Ge1 P1 S2 Y4 (space group No. 10) by r2SCAN -> field gradient Vzz (Ge) 0.62 ×10²¹ V/m², field gradient's asymmetry (Ge) 0.14, quadrupole coupling size (Ge) 2.94 MHz, highest NQR line (Ge) 0.489 MHz, field gradient Vzz (P) 0.87 ×10²¹ V/m², field gradient's asymmetry (P) 0.55
Gd1 S2 (space group No. 14) by r2SCAN -> field gradient Vzz (Gd) -7.54 ×10²¹ V/m², field gradient's asymmetry (Gd) 0.83, quadrupole coupling size (Gd) 231 MHz, highest NQR line (Gd) 128 MHz